Relaxed structures from a DFT study of As on Ga's site near the interface of Al2O3 on cation-terminated In0.5Ga0.5As(001)

They can include metastable forms and reference structures, such as a clean host or a free molecule. Learned potentials proposed many of the starting structures, and made any amorphous part.

A periodic cell (Al58As49Ga27H2In28O98, charge -1, net moment 1 μB), relaxed in r2SCAN:
262
Lattice="11.849 0 0 0 11.7451 0 0.4268 0.5867 31.418" pbc="T T T"
In 6.545 5.651 0.02
In 0.496 0.107 0.087
Ga 9.109 3.142 0.084
O 7.932 10.635 0.121
Ga 2.699 3.325 0.237
In 11.454 6.627 0.271
In 6.164 0.073 0.459
Ga 9.017 9.306 0.848
Ga 2.948 9.176 0.868
As 4.41 4.757 1.509
As 10.288 4.714 1.631
As 7.674 1.828 1.652
As 7.555 7.515 1.71
As 1.729 1.682 1.819
As 1.583 7.475 1.825
As 10.589 10.792 1.903
As 4.458 10.642 2.01
In 0.084 3.224 3.11
In 5.946 3.28 3.077
Ga 9.049 0.391 3.231
Ga 3.139 6.095 3.198
Ga 8.919 6.116 3.182
In 6.046 8.99 3.301
In 0.136 9.124 3.334
Ga 3.04 0.363 3.405
As 1.723 4.639 4.625
As 7.544 4.707 4.622
As 10.338 7.559 4.637
As 7.704 10.541 4.631
As 4.502 1.804 4.726
As 10.374 1.84 4.703
As 4.376 7.608 4.731
As 1.726 10.57 4.806
In 6.109 0.257 6.138
Ga 8.989 3.332 6.056
In 0.147 6.154 6.108
Ga 9.103 9.099 6.144
In 11.826 0.198 6.227
Ga 3.053 3.213 6.161
In 6.007 6.148 6.186
Ga 3.077 9.104 6.238
As 7.598 1.945 7.491
As 1.67 1.718 7.594
As 4.359 4.714 7.636
As 10.349 4.725 7.59
As 1.664 7.645 7.647
As 7.636 7.642 7.593
As 4.481 10.582 7.657
As 10.131 10.644 7.71
In 11.924 3.211 9.038
In 11.812 9.148 8.984
Ga 3.051 0.293 9.093
In 5.991 3.261 9.08
Ga 3.009 6.164 9.093
Ga 8.982 6.177 9.08
In 6.047 9.066 9.123
As 8.3 0.894 9.71
As 1.637 10.533 10.497
As 4.437 1.738 10.559
As 1.659 4.677 10.553
As 7.623 4.716 10.559
As 4.408 7.582 10.567
As 10.388 7.57 10.572
As 10.369 1.835 10.678
As 7.632 10.35 10.752
In 6.087 0.288 12.026
Ga 3.032 3.204 11.975
Ga 2.992 9.057 11.95
Ga 9.004 3.321 12.087
In 11.96 6.129 12.083
In 6.035 6.152 12.072
Ga 8.987 8.881 12.116
In 11.923 11.936 12.062
As 4.37 10.526 13.353
As 1.629 1.807 13.462
As 7.641 1.828 13.504
As 4.404 4.643 13.48
As 1.672 7.651 13.549
As 10.295 10.453 13.514
As 10.373 4.7 13.621
As 7.637 7.52 13.666
Ga 3.045 12.015 14.74
Ga 8.991 0.297 14.891
Ga 3.057 6.122 14.923
In 5.969 9.154 14.877
In 5.962 3.187 15.008
In 11.938 3.21 15.108
In 11.809 8.986 15.073
Ga 9.006 6.049 15.152
As 1.602 10.702 16.219
As 4.481 1.465 16.327
As 7.456 10.765 16.302
As 4.499 7.57 16.377
As 10.37 1.579 16.505
As 1.777 4.712 16.488
As 7.623 4.514 16.572
As 10.382 7.45 16.719
Ga 2.904 9.06 17.407
Ga 8.759 9.126 17.504
Ga 3.076 2.916 17.624
In 6.415 6.456 17.792
In 0.429 0.49 18.021
Ga 8.877 2.817 18.009
O 1.539 8.003 18.159
In 6.085 0.399 18.264
In 0.495 6.193 18.296
O 7.383 8.171 18.399
O 1.63 2.129 18.588
O 7.855 1.49 18.931
O 4.347 3.338 18.944
H 9.662 3.684 19.032
O 2.822 10.032 19.091
O 8.755 10.18 19.13
O 3.387 6.029 19.511
O 4.348 0.709 19.602
Al 1.368 8.993 19.587
O 5.734 10.252 19.679
O 0.745 4.636 19.766
Al 4.599 4.847 19.781
O 6.087 5.842 19.795
Al 7.23 9.309 19.761
O 11.517 9.346 19.834
O 11.682 11.77 19.962
Al 1.172 2.967 20.068
Al 10.21 10.653 20.125
Al 4.055 10.795 20.142
O 11.817 6.974 20.481
Al 4.396 2.256 20.57
Al 8.035 1.482 20.745
O 11.492 2.512 20.823
O 6.297 2.215 20.902
O 2.29 8.329 20.949
Al 3.123 6.822 20.994
O 9.601 0.505 21.116
O 2.622 2.94 21.087
O 7.222 8.224 21.2
Al 0.486 5.525 21.25
Al 11.034 8.354 21.338
O 4.778 4.036 21.373
Al 6.225 6.725 21.359
O 9.62 9.559 21.419
O 8.591 3.107 21.502
Al 11.454 0.853 21.628
O 3.22 10.627 21.802
Al 10.321 3.294 21.942
Al 6.735 3.702 21.908
O 7.37 11.933 21.918
O 2.153 5.67 21.994
O 4.577 6.939 21.985
O 4.329 1.213 22.172
O 10.985 4.918 22.233
O 1.278 0.931 22.387
Al 3.1 4.087 22.431
O 6.953 5.452 22.361
O 9.923 7.403 22.47
Al 8.523 8.566 22.495
O 0.367 9.063 22.524
Al 2.185 9.257 22.468
Al 6.011 1.1 22.604
Al 9.009 11.5 22.801
Al 2.902 12.114 22.818
O 10.893 11.453 23.03
O 11.039 2.332 23.254
O 6.544 2.708 23.359
Al 10.303 6.038 23.488
O 1.636 3.752 23.605
O 2.91 8.107 23.633
O 4.188 4.754 23.697
O 8.579 9.976 23.671
Al 1.069 2.067 23.789
Al 3.837 6.565 23.801
O 7.638 7.698 23.833
Al 11.835 10.234 23.817
O 8.865 1.175 23.943
Al 7.286 6.003 24.05
O 1.82 10.34 24.071
O 8.973 5.188 24.242
O 6.197 0.467 24.371
O 2.827 1.289 24.359
O 11.78 6.366 24.437
Al 7.359 1.783 24.595
Al 1.21 5.112 24.724
O 5.319 6.823 24.718
Al 10.339 1.683 24.898
Al 8.203 8.947 25.096
Al 2.428 8.985 25.097
O 12.12 1.452 25.231
Al 5.067 4.632 25.238
O 6.822 4.789 25.249
O 2.655 5.949 25.246
O 11.048 9.56 25.235
O 6.381 9.55 25.384
O 9.502 7.572 25.556
Al 8.561 4.147 25.711
Al 11.428 7.772 25.706
O 10.264 3.363 25.786
Al 6.11 11.23 25.85
Al 3.724 1.454 25.882
Al 5.425 8.165 25.886
O 4.659 3.015 25.962
O 7.858 2.525 26.056
O 1.27 8.316 26.214
O 3.755 8.755 26.214
O 9.775 0.501 26.267
O 1.063 4.301 26.304
O 4.602 11.796 26.536
O 8.614 9.707 26.691
Al 10.31 10.511 26.696
Al 0.772 1.045 26.836
O 4.556 5.356 26.891
Al 2.647 5.103 27.015
O 2.425 1.484 27.121
Al 11.448 3.662 27.092
O 11.165 6.561 27.05
Al 9.401 6.654 27.058
O 6.596 7.473 27.072
O 12.127 11.171 27.06
O 6.979 12.053 27.201
O 8.738 5.05 27.254
Al 8.488 1.289 27.369
Al 2.627 8.091 27.596
Al 4.882 3.659 27.736
O 11.576 2.06 27.865
O 1.942 6.449 27.978
Al 7.648 8.845 28.031
Al 5.621 6.334 28.12
O 3.131 3.806 28.201
O 10.843 9.45 28.201
O 4.189 7.554 28.405
O 6.065 9.712 28.42
Al 5.447 12.094 28.356
O 4.942 2.084 28.463
O 8.775 2.673 28.53
O 6.278 4.62 28.474
Al 12.132 6.202 28.451
O 8.883 7.473 28.464
Al 0.393 10.401 28.614
Al 8.021 4.229 28.722
O 11.776 4.489 28.686
O 1.988 9.516 28.687
Al 3.11 1.946 28.759
O 9.28 12.059 28.813
O 3.739 11.894 29.142
Al 10.63 1.376 29.241
Al 5.215 8.565 29.424
Al 10.011 8.482 29.458
O 8.453 9.515 29.511
O 6.215 7.121 29.731
O 11.452 7.188 29.673
O 11.797 11.75 29.724
Al 3.048 10.469 29.768
Al 8.116 11.177 29.789
O 6.548 12.02 29.828
O 1.74 2.121 29.906
Al 0.666 3.531 30.023
O 8.343 4.765 30.426
O 10.917 2.666 30.556
O 4.206 9.378 30.582
H 4.151 3.259 30.67
O 1.525 4.653 31.051
O 10.492 8.839 31.165
O 2.166 10.774 31.252

A periodic cell (Al58As49Ga27H2In28O98), relaxed in r2SCAN:
262
Lattice="11.849 0 0 0 11.7451 0 0.4268 0.5867 31.418" pbc="T T T"
In 6.549 5.626 0.013
In 0.493 0.098 0.07
Ga 9.115 3.124 0.085
O 7.908 10.593 0.13
Ga 2.691 3.3 0.236
In 11.451 6.601 0.271
In 6.158 0.055 0.455
Ga 2.943 9.16 0.859
Ga 9.007 9.274 0.852
As 4.416 4.73 1.513
As 10.29 4.688 1.644
As 7.676 1.806 1.65
As 7.568 7.457 1.738
As 1.73 1.655 1.826
As 1.585 7.451 1.817
As 10.581 10.775 1.892
As 4.458 10.62 2.007
In 0.084 3.198 3.111
In 5.956 3.256 3.074
Ga 9.046 0.37 3.224
Ga 3.143 6.072 3.185
Ga 8.923 6.051 3.221
In 6.045 8.959 3.278
In 0.128 9.1 3.308
Ga 3.05 0.338 3.406
As 1.73 4.613 4.619
As 10.344 7.532 4.635
As 7.708 10.505 4.616
As 4.519 1.784 4.737
As 10.377 1.805 4.714
As 7.555 4.617 4.689
As 4.381 7.584 4.721
As 1.723 10.539 4.788
In 6.086 0.173 6.119
Ga 9.024 3.248 6.142
In 0.151 6.125 6.094
Ga 9.119 9.084 6.128
In 11.841 0.168 6.212
Ga 3.054 3.192 6.154
In 6.019 6.136 6.169
Ga 3.061 9.068 6.209
As 1.665 1.71 7.587
As 7.586 1.8 7.596
As 4.358 4.715 7.616
As 10.346 4.726 7.61
As 1.666 7.619 7.635
As 7.642 7.639 7.578
As 4.423 10.57 7.638
As 10.14 10.629 7.69
In 11.947 3.228 9.026
In 6.026 9.079 9.047
In 11.83 9.146 8.95
Ga 3.036 0.304 9.099
In 5.955 3.279 9.085
Ga 3.026 6.174 9.091
Ga 8.969 6.188 9.086
As 8.166 1.092 9.915
As 10.379 7.611 10.548
As 1.633 10.532 10.489
As 4.406 1.758 10.572
As 1.655 4.708 10.557
As 7.619 4.72 10.558
As 4.431 7.609 10.562
As 7.602 10.512 10.625
As 10.392 1.83 10.671
Ga 2.986 9.063 11.941
Ga 3.023 3.242 11.987
Ga 9.031 9.021 12.043
In 6.003 0.307 12.094
Ga 9.011 3.342 12.101
In 6.04 6.168 12.072
In 11.947 6.171 12.075
In 11.957 11.942 12.079
As 4.335 10.513 13.385
As 1.624 1.846 13.468
As 7.627 1.851 13.507
As 4.403 4.675 13.482
As 1.668 7.671 13.546
As 10.303 10.506 13.527
As 10.377 4.732 13.611
As 7.644 7.623 13.576
Ga 3.036 0.307 14.756
Ga 8.978 0.337 14.907
Ga 3.053 6.147 14.929
In 5.973 9.17 14.896
In 5.956 3.225 15.021
In 11.929 3.244 15.125
Ga 9.008 6.127 15.103
In 11.81 9.008 15.077
As 1.597 10.726 16.221
As 4.488 1.488 16.328
As 7.453 10.792 16.308
As 4.498 7.585 16.382
As 10.368 1.608 16.511
As 7.636 4.574 16.535
As 1.778 4.736 16.492
As 10.381 7.478 16.709
Ga 2.905 9.082 17.408
Ga 8.759 9.15 17.505
Ga 3.075 2.931 17.629
In 6.415 6.476 17.803
In 0.426 0.504 18.032
Ga 8.876 2.851 18.011
O 1.533 8.028 18.15
In 6.088 0.417 18.283
In 0.51 6.209 18.318
O 7.383 8.194 18.395
O 1.627 2.144 18.582
O 7.86 1.518 18.925
O 4.351 3.35 18.939
H 9.64 3.741 19.026
O 2.826 10.046 19.089
O 8.758 10.199 19.127
O 3.383 6.037 19.508
O 4.345 0.721 19.595
Al 1.37 9.01 19.589
O 5.741 10.274 19.677
O 0.748 4.64 19.768
Al 4.596 4.856 19.784
O 6.085 5.852 19.792
Al 7.236 9.325 19.769
O 11.517 9.353 19.833
O 11.685 11.779 19.963
Al 1.172 2.971 20.072
Al 10.213 10.662 20.13
Al 4.058 10.807 20.146
O 11.815 6.974 20.47
Al 4.398 2.264 20.574
Al 8.039 1.489 20.747
O 11.488 2.518 20.817
O 6.299 2.218 20.897
O 2.29 8.335 20.944
Al 3.123 6.828 20.996
O 9.602 0.508 21.116
O 2.624 2.943 21.085
O 7.22 8.229 21.198
Al 0.485 5.528 21.254
Al 11.032 8.356 21.335
O 4.778 4.04 21.37
Al 6.226 6.73 21.363
O 9.616 9.557 21.411
O 8.592 3.111 21.501
Al 11.452 0.864 21.64
O 3.222 10.629 21.799
Al 10.322 3.299 21.944
Al 6.737 3.703 21.91
O 7.371 11.934 21.913
O 2.152 5.673 21.993
O 4.577 6.94 21.984
O 4.332 1.21 22.167
O 10.986 4.921 22.236
O 1.281 0.934 22.385
Al 3.098 4.089 22.433
O 6.954 5.452 22.359
O 9.926 7.404 22.467
Al 8.524 8.565 22.495
O 0.367 9.062 22.519
Al 2.186 9.257 22.469
Al 6.013 1.097 22.606
Al 9.008 11.5 22.804
Al 2.904 12.114 22.817
O 10.892 11.449 23.03
O 11.041 2.321 23.244
O 6.545 2.705 23.358
Al 10.303 6.043 23.493
O 1.635 3.753 23.604
O 2.911 8.104 23.632
O 4.19 4.752 23.697
O 8.58 9.974 23.67
Al 1.076 2.065 23.792
Al 3.839 6.563 23.806
O 7.639 7.695 23.83
Al 11.835 10.23 23.817
O 8.862 1.175 23.945
Al 7.287 6 24.051
O 1.821 10.337 24.068
O 8.974 5.183 24.239
O 6.196 0.463 24.371
O 2.829 1.289 24.357
O 11.784 6.365 24.436
Al 7.356 1.782 24.6
Al 1.212 5.111 24.727
O 5.323 6.817 24.721
Al 10.341 1.675 24.896
Al 8.206 8.942 25.095
Al 2.431 8.983 25.097
O 12.121 1.447 25.23
Al 5.069 4.627 25.237
O 6.826 4.781 25.248
O 2.66 5.945 25.249
O 11.05 9.554 25.234
O 6.385 9.544 25.387
O 9.505 7.562 25.552
Al 8.565 4.14 25.707
Al 11.434 7.769 25.706
O 10.267 3.355 25.779
Al 6.109 11.223 25.848
Al 3.725 1.449 25.883
Al 5.428 8.159 25.89
O 4.662 3.009 25.962
O 7.858 2.519 26.066
O 1.275 8.312 26.214
O 3.759 8.751 26.213
O 9.777 0.493 26.267
O 1.066 4.298 26.305
O 4.601 11.789 26.537
O 8.62 9.697 26.694
Al 10.313 10.502 26.697
Al 0.771 1.039 26.836
O 4.562 5.347 26.894
Al 2.651 5.097 27.017
O 11.17 6.556 27.049
O 2.426 1.477 27.122
Al 11.449 3.656 27.088
Al 9.405 6.644 27.053
O 6.601 7.464 27.075
O 12.126 11.165 27.06
O 6.977 12.045 27.2
O 8.749 5.036 27.252
Al 8.489 1.273 27.366
Al 2.63 8.085 27.595
Al 4.888 3.65 27.735
O 11.579 2.057 27.866
O 1.947 6.443 27.98
Al 7.655 8.83 28.031
Al 5.628 6.322 28.119
O 3.135 3.798 28.204
O 10.847 9.44 28.206
Al 12.137 6.194 28.447
O 4.194 7.547 28.403
O 6.076 9.702 28.431
Al 5.447 12.088 28.354
O 4.945 2.077 28.466
O 8.813 2.656 28.534
O 6.292 4.605 28.472
O 8.888 7.457 28.463
Al 0.392 10.399 28.615
Al 8.036 4.211 28.717
O 11.779 4.483 28.686
O 1.988 9.511 28.687
Al 3.112 1.939 28.757
O 9.27 12.039 28.815
O 3.741 11.887 29.144
Al 10.603 1.385 29.23
Al 5.219 8.554 29.425
Al 10.015 8.466 29.458
O 8.459 9.494 29.517
O 6.214 7.105 29.737
O 11.456 7.173 29.677
O 11.785 11.753 29.72
Al 3.05 10.46 29.763
Al 8.108 11.153 29.79
O 6.548 12.013 29.829
O 1.748 2.116 29.915
Al 0.666 3.522 30.019
O 8.349 4.743 30.429
O 10.918 2.659 30.562
O 4.208 9.368 30.582
H 4.157 3.246 30.679
O 1.518 4.637 31.065
O 10.485 8.809 31.176
O 2.164 10.763 31.25

A periodic cell (Al58As49Ga27H2In28O98), relaxed in r2SCAN:
262
Lattice="11.849 0 0 0 11.7451 0 0.4268 0.5867 31.418" pbc="T T T"
In 6.537 5.623 0.01
In 0.474 0.107 0.055
Ga 9.111 3.125 0.087
O 7.909 10.606 0.118
Ga 2.673 3.307 0.233
In 11.453 6.6 0.266
In 6.157 0.063 0.445
Ga 8.997 9.278 0.839
Ga 2.931 9.168 0.854
As 4.397 4.737 1.508
As 10.282 4.693 1.636
As 7.666 1.811 1.656
As 7.548 7.473 1.721
As 1.692 1.666 1.816
As 1.572 7.463 1.822
As 10.569 10.776 1.888
As 4.451 10.63 1.992
In 0.064 3.212 3.121
In 5.936 3.265 3.073
Ga 9.038 0.364 3.219
Ga 3.126 6.079 3.186
Ga 8.903 6.059 3.191
In 6.022 8.962 3.272
In 0.109 9.108 3.313
Ga 3.032 0.348 3.371
As 1.709 4.629 4.63
As 10.328 7.52 4.621
As 7.662 10.534 4.62
As 4.47 1.798 4.71
As 10.325 1.834 4.718
As 7.537 4.649 4.663
As 4.361 7.593 4.724
As 1.726 10.546 4.771
In 6.052 0.245 6.116
In 11.917 0.289 6.145
In 0.121 6.122 6.115
Ga 8.993 9.009 6.062
Ga 3.05 3.211 6.159
Ga 8.943 3.265 6.152
In 5.996 6.135 6.167
Ga 3.057 9.083 6.22
As 10.388 10.409 7.512
As 1.672 1.751 7.633
As 7.545 1.822 7.596
As 4.393 4.681 7.637
As 10.342 4.693 7.621
As 1.69 7.59 7.635
As 7.61 7.629 7.606
As 4.442 10.569 7.639
Ga 3.05 0.288 9.087
As 9.014 0.28 9.103
In 11.928 3.225 9.118
In 5.989 3.251 9.127
Ga 3.057 6.148 9.091
Ga 8.986 6.172 9.073
In 11.938 9.049 9.091
In 6.02 9.086 9.104
As 1.653 10.574 10.541
As 4.404 1.757 10.572
As 1.676 4.723 10.568
As 7.622 4.73 10.564
As 4.421 7.599 10.57
As 10.346 7.595 10.585
As 10.373 1.827 10.713
As 7.597 10.514 10.651
Ga 3.035 3.252 12.005
Ga 3.006 9.07 11.967
In 11.959 0.268 12.111
In 6.045 0.35 12.057
Ga 8.983 3.325 12.083
In 6.047 6.181 12.084
In 11.949 6.159 12.1
Ga 8.989 9.03 12.071
As 4.396 10.531 13.363
As 1.673 1.847 13.504
As 7.637 1.851 13.514
As 4.421 4.68 13.493
As 10.322 10.505 13.52
As 10.369 4.7 13.605
As 7.658 7.602 13.609
As 1.674 7.675 13.556
Ga 3.087 0.298 14.76
Ga 8.998 0.322 14.904
Ga 3.061 6.149 14.937
In 5.991 9.17 14.902
In 5.971 3.226 15.031
In 11.942 3.239 15.126
Ga 9.026 6.108 15.116
In 11.816 9.012 15.087
As 1.618 10.73 16.215
As 4.509 1.492 16.344
As 7.465 10.795 16.313
As 4.506 7.591 16.385
As 10.378 1.603 16.511
As 1.782 4.739 16.496
As 7.65 4.567 16.552
As 10.39 7.474 16.718
Ga 2.91 9.083 17.413
Ga 8.767 9.15 17.509
Ga 3.081 2.935 17.629
In 6.423 6.477 17.802
In 0.439 0.502 18.03
Ga 8.889 2.847 18.015
O 1.539 8.031 18.155
In 6.097 0.422 18.29
In 0.513 6.214 18.319
O 7.388 8.196 18.395
O 1.633 2.147 18.582
O 7.871 1.517 18.93
O 4.354 3.355 18.941
H 9.662 3.731 19.028
O 2.828 10.051 19.092
O 8.761 10.2 19.131
O 3.386 6.043 19.51
O 4.347 0.725 19.599
Al 1.373 9.014 19.592
O 5.744 10.277 19.678
O 0.753 4.645 19.769
Al 4.6 4.862 19.785
O 6.088 5.857 19.794
Al 7.238 9.328 19.768
O 11.519 9.356 19.835
O 11.689 11.782 19.963
Al 1.176 2.976 20.07
Al 10.216 10.666 20.131
Al 4.06 10.812 20.148
O 11.819 6.979 20.475
Al 4.401 2.269 20.573
Al 8.044 1.492 20.749
O 11.492 2.522 20.815
O 6.303 2.22 20.897
O 2.292 8.34 20.948
Al 3.126 6.834 20.997
O 9.608 0.512 21.119
O 2.627 2.948 21.085
O 7.224 8.234 21.199
Al 0.49 5.532 21.255
Al 11.035 8.361 21.337
O 4.783 4.043 21.371
Al 6.229 6.735 21.363
O 9.62 9.566 21.418
O 8.595 3.116 21.501
Al 11.455 0.868 21.639
O 3.225 10.633 21.803
Al 10.325 3.303 21.94
Al 6.739 3.707 21.908
O 7.375 11.936 21.912
O 2.157 5.679 21.996
O 4.581 6.945 21.986
O 4.335 1.217 22.168
O 10.99 4.925 22.235
O 1.283 0.937 22.384
Al 3.101 4.093 22.433
O 6.957 5.456 22.358
O 9.926 7.408 22.468
Al 8.525 8.57 22.496
O 0.369 9.067 22.521
Al 2.187 9.263 22.472
Al 6.016 1.102 22.602
Al 9.01 11.502 22.804
Al 2.907 12.122 22.815
O 10.893 11.456 23.036
O 11.043 2.324 23.24
O 6.548 2.71 23.357
Al 10.306 6.045 23.49
O 1.636 3.757 23.602
O 2.912 8.109 23.634
O 4.191 4.756 23.696
O 8.578 9.977 23.673
Al 1.077 2.069 23.791
Al 3.838 6.567 23.803
O 7.637 7.698 23.83
Al 11.836 10.235 23.82
O 8.861 1.18 23.942
Al 7.294 6.001 24.048
O 1.82 10.341 24.072
O 8.977 5.186 24.237
O 6.196 0.467 24.367
O 2.829 1.295 24.355
O 11.785 6.37 24.435
Al 7.355 1.785 24.6
Al 1.213 5.115 24.725
O 5.319 6.816 24.725
Al 10.343 1.675 24.888
Al 8.203 8.944 25.096
Al 2.43 8.987 25.098
O 12.122 1.45 25.228
Al 5.071 4.639 25.237
O 6.829 4.786 25.247
O 2.661 5.947 25.25
O 11.047 9.555 25.235
O 6.381 9.545 25.387
O 9.501 7.564 25.552
Al 8.566 4.141 25.703
Al 11.432 7.772 25.704
O 10.265 3.354 25.772
Al 6.103 11.226 25.841
Al 3.723 1.457 25.88
Al 5.425 8.16 25.891
O 4.661 3.016 25.96
O 7.855 2.521 26.068
O 1.273 8.314 26.213
O 3.757 8.756 26.216
O 9.775 0.493 26.258
O 1.064 4.301 26.303
O 4.597 11.795 26.533
O 8.616 9.697 26.695
Al 10.309 10.503 26.697
Al 0.768 1.042 26.835
O 4.562 5.351 26.897
Al 2.65 5.101 27.015
O 11.168 6.56 27.046
O 2.423 1.483 27.119
Al 11.446 3.659 27.081
Al 9.404 6.644 27.052
O 6.599 7.466 27.075
O 12.122 11.169 27.059
O 6.971 12.046 27.194
O 8.754 5.032 27.252
Al 8.486 1.267 27.356
Al 2.625 8.089 27.594
Al 4.888 3.654 27.731
O 11.575 2.062 27.861
O 1.945 6.445 27.98
Al 7.653 8.828 28.032
Al 5.627 6.323 28.119
O 3.134 3.803 28.202
O 10.843 9.441 28.206
Al 5.441 12.093 28.347
Al 12.134 6.196 28.444
O 4.19 7.55 28.401
O 6.077 9.702 28.435
O 4.942 2.081 28.463
O 8.833 2.65 28.536
O 6.297 4.603 28.467
O 8.886 7.454 28.463
Al 12.232 10.407 28.616
Al 8.041 4.205 28.715
O 11.77 4.486 28.679
O 1.98 9.517 28.686
Al 3.108 1.946 28.753
O 9.261 12.03 28.798
O 3.736 11.892 29.14
Al 10.574 1.404 29.216
Al 5.213 8.556 29.425
Al 10.013 8.465 29.457
O 8.456 9.489 29.521
O 6.207 7.105 29.736
O 11.453 7.174 29.674
O 11.765 11.764 29.714
Al 3.043 10.466 29.759
Al 8.1 11.151 29.779
O 6.545 12.019 29.821
O 1.742 2.123 29.909
Al 0.656 3.526 30.012
O 8.341 4.737 30.428
O 10.91 2.664 30.56
O 4.197 9.371 30.579
H 4.145 3.248 30.685
O 1.505 4.648 31.054
O 10.484 8.809 31.175
O 2.154 10.773 31.243
